{"compound": "non-crystalline InGaZnO4 formed by cooling at 3 kelvin per picosecond", "system": "O atom (bonded to 2 In, 1 Ga and 1 Zn; 3.19 Å from the defect) at interstitial H (charge +1; as a hydroxyl; nearest metals Zn at 2.3 Å, Ga at 2.4 Å, Zn at 2.4 Å, In at 2.6 Å and Zn at 2.7 Å)", "method": "DFT-r2SCAN", "remark": "such values missed their lab check; a learned potential made the glass", "NQCC C_Q for ¹⁷O [MHz]": -2.93, "quadrupole asymmetry parameter η": 0.55}